Task: estimate the r2SCAN result for GdBi2AuO6 in P2/m, monoclinic (remark: without LO-TO splitting).
Answer: highest-frequency Γ mode without LO–TO splitting 611 cm⁻¹

Task: estimate the r2SCAN+rVV10 result for SrCaZnSbP in Cmc2_1, orthorhombic (remark: without LO-TO splitting).
Answer: highest-frequency Γ mode without LO–TO splitting 321 cm⁻¹

Task: estimate the PBEsol+U result for MgCrF6 in R-3, rhombohedral (remark: without LO-TO splitting).
Answer: highest-frequency Γ mode without LO–TO splitting 640 cm⁻¹

Q: What does r2SCAN give for Bi2MgO6 in P42/mnm (remark: without LO-TO splitting)?
A: The highest-frequency Γ mode without LO–TO splitting is 674 cm⁻¹.

Task: estimate the r2SCAN result for CuMnAsS4 in Imma, orthorhombic (remark: without LO-TO splitting).
Answer: highest-frequency Γ mode without LO–TO splitting 354 cm⁻¹

Q: What does r2SCAN+rVV10 give for CuGaTeSe in R3m, rhombohedral (remark: without LO-TO splitting)?
A: The highest-frequency Γ mode without LO–TO splitting is 226 cm⁻¹.

Q: What does r2SCAN+U+rVV10 give for CoBr2·2H2O in C2/m, monoclinic (remark: without LO-TO splitting)?
A: The highest-frequency Γ mode without LO–TO splitting is 3576 cm⁻¹.

Q: What does r2SCAN give for Ca2In2O5 in Ima2 (remark: without LO-TO splitting)?
A: The highest-frequency Γ mode without LO–TO splitting is 680 cm⁻¹.

Q: What does PBEsol+U give for MgNiO2 in P4/mmm, tetragonal (remark: without LO-TO splitting)?
A: The highest-frequency Γ mode without LO–TO splitting is 509 cm⁻¹.

Task: estimate the r2SCAN+U result for BaSrCoWO6 in R3m, rhombohedral (remark: has imaginary modes; without LO-TO splitting).
Answer: highest-frequency Γ mode without LO–TO splitting 838 cm⁻¹

Q: What does r2SCAN+rVV10 give for Sr2AuAs in Fm-3m, cubic (remark: without LO-TO splitting)?
A: The highest-frequency Γ mode without LO–TO splitting is 130 cm⁻¹.

Task: estimate the r2SCAN result for CaY2O4 in Pnma, orthorhombic (remark: without LO-TO splitting).
Answer: highest-frequency Γ mode without LO–TO splitting 650 cm⁻¹

Q: What does r2SCAN+rVV10 give for Rb2MnP2S6 in P21/c (remark: without LO-TO splitting)?
A: The highest-frequency Γ mode without LO–TO splitting is 612 cm⁻¹.

Task: estimate the r2SCAN result for RbAg(NO3)2 in P2_1/c, monoclinic (remark: without LO-TO splitting).
Answer: highest-frequency Γ mode without LO–TO splitting 1465 cm⁻¹

Task: estimate the r2SCAN result for TlV5S8 in Cm, monoclinic (remark: without LO-TO splitting).
Answer: highest-frequency Γ mode without LO–TO splitting 402 cm⁻¹

Task: estimate the r2SCAN+rVV10 result for SnCO3 in Pnma, orthorhombic (remark: has imaginary modes; without LO-TO splitting).
Answer: highest-frequency Γ mode without LO–TO splitting 1499 cm⁻¹

Task: estimate the r2SCAN+rVV10 result for antifluorite Rb2Se in Fm-3m (remark: without LO-TO splitting).
Answer: highest-frequency Γ mode without LO–TO splitting 106 cm⁻¹

Q: What does r2SCAN give for LaMgB5O10 in P2_1/c, monoclinic (remark: without LO-TO splitting)?
A: The highest-frequency Γ mode without LO–TO splitting is 1460 cm⁻¹.

Task: estimate the r2SCAN+U result for Y2Be2FeSi2O10 in P2_1/c, monoclinic (remark: without LO-TO splitting).
Answer: highest-frequency Γ mode without LO–TO splitting 1024 cm⁻¹

Task: estimate the r2SCAN result for LaAuSn in P63mc (remark: without LO-TO splitting).
Answer: highest-frequency Γ mode without LO–TO splitting 153 cm⁻¹

Q: What does r2SCAN+rVV10 give for ZrSn2Se4 in Pbam (remark: without LO-TO splitting)?
A: The highest-frequency Γ mode without LO–TO splitting is 229 cm⁻¹.

Task: estimate the r2SCAN result for Ac4O2S3F2 in P-3m1, trigonal (remark: without LO-TO splitting).
Answer: highest-frequency Γ mode without LO–TO splitting 460 cm⁻¹

Q: What does r2SCAN give for Cs3NaMo2O8 in P-3m1 (remark: without LO-TO splitting)?
A: The highest-frequency Γ mode without LO–TO splitting is 910 cm⁻¹.

Task: estimate the r2SCAN result for half-Heusler TiIrAs in F-43m (remark: without LO-TO splitting).
Answer: highest-frequency Γ mode without LO–TO splitting 257 cm⁻¹

Task: estimate the r2SCAN+U result for Na2NiO2 in Cmc2_1, orthorhombic (remark: without LO-TO splitting).
Answer: highest-frequency Γ mode without LO–TO splitting 619 cm⁻¹

Q: What does r2SCAN give for SrNi2Si in Pmmn, orthorhombic (remark: without LO-TO splitting)?
A: The highest-frequency Γ mode without LO–TO splitting is 397 cm⁻¹.

Q: What does r2SCAN give for ZnSeO3 in Pbca (remark: without LO-TO splitting)?
A: The highest-frequency Γ mode without LO–TO splitting is 862 cm⁻¹.

Q: What does r2SCAN+rVV10 give for C7H6N2S in P2_1/m, monoclinic (remark: without LO-TO splitting)?
A: The highest-frequency Γ mode without LO–TO splitting is 3329 cm⁻¹.

Task: estimate the r2SCAN+rVV10 result for Ag(C4H4N2)(NO2) in C2/c, monoclinic (remark: without LO-TO splitting).
Answer: highest-frequency Γ mode without LO–TO splitting 3195 cm⁻¹

Task: estimate the r2SCAN result for CaC2O2N2 in R3c, rhombohedral (remark: without LO-TO splitting).
Answer: highest-frequency Γ mode without LO–TO splitting 1590 cm⁻¹

Q: What does r2SCAN give for ZnAu2O4 in I4_1/a, tetragonal (remark: without LO-TO splitting)?
A: The highest-frequency Γ mode without LO–TO splitting is 622 cm⁻¹.

Q: What does r2SCAN give for SnTaF7 in P2_1/m, monoclinic (remark: has imaginary modes; without LO-TO splitting)?
A: The highest-frequency Γ mode without LO–TO splitting is 668 cm⁻¹.